Calculated properties

Task: estimate the r²SCAN result for Mg2ZrIn3 (space group Cmmm) (partner: MgO(001), face: (1 3 1)).
Answer: r²SCAN work of adhesion Wad with MgO(001) 0.30 J/m2, r2SCAN wetting ratio Wa/Wc on MgO(001) substrates 0.18 and MgO(001) interface energy σ_int from r2SCAN DFT 1.66 J/m2

Task: estimate the r²SCAN+rVV10 result for Ti₅Al₂C₃(0001) [R-3m] on HfS₂(0001) [P-3m1] (remark: this method failed a lab check: work of separation).
Answer: work of separation 2.34 J/m2

Task: estimate the r²SCAN+rVV10 result for Pb(111) on Ti-ended Ti2SC(0001) (211 MAX structure).
Answer: work of separation 2.75 J/m2, adhesion energy Wad (capped at twice the metal's surface energy) 0.931 J/m2, wetting angle θ 0 deg and metal–substrate distance 2.41 Å

Q: What does r²SCAN+rVV10 give for SrSb₂O₆(10-12) [P-31m] on BaO₂(001) [I4/mmm]?
A: The work of separation is 0.693 J/m2, the d_min (film–substrate) is 2.11 Å and the interfacial dipole is 1.31 eV.